sapphire (alumina), carbon dopant on an oxygen site neighboring a lanthanum dopant on an aluminum site, charge +1, spin 1/2, about C1 symmetry, nucleus: O with 3 Al at 1.82 to 2.14 Å, 2.35 Å from the atom with the most spin | HSE06 hybrid DFT (remark: this charge is never the stable one) | isotropic ¹⁷O hyperfine coupling a -88.7 MHz | axial ¹⁷O hyperfine coupling b (A∥ = a + 2b) -20.9 MHz | quadrupole coupling eQVzz/h of ¹⁷O 2.50 MHz | field-gradient asymmetry η 0.54 | net spin on the atom (in its Voronoi cell) 0.126 electrons | net s spin on the atom (in its PAW sphere) 0.011 electrons